DFT-LDA gives a Ba_{Rb} center in RbCsSb2O6 (space group No. 225) (site fraction 1/4) (remark: doubtful: it includes the strain energy of another functional's geometry) a substitutional energy of -5.1 eV.